First-principles data

With DFT (PBE), we obtain for F_i× in AlGa5As6 [Cm] (36-atom host supercell) a maximum host-atom displacement of 0.416 angstrom.